Computed values

Q: What does r2SCAN give for the symmetric tilt grain boundary in hcp Re with tilt axis [1-100] and grain boundary plane (22-41) (remark: a lower structure may exist)?
A: The shortest Re-Re distance is 2.53 Å.